Computed values

compound & symmetry & functional & result \\
\hline
CrVO$_4$ & Pmn2$_1$ & r2SCAN+U & electron effective mass m$_e$* along the a direction 1.8 mₑ; effective electron mass in the c direction 5.9 mₑ; electron effective mass along b 8.5 mₑ \\
Ruddlesden–Popper LiLaTiO$_4$ & - & r²SCAN & effective mass of electrons in the (001) plane 0.62 mₑ \\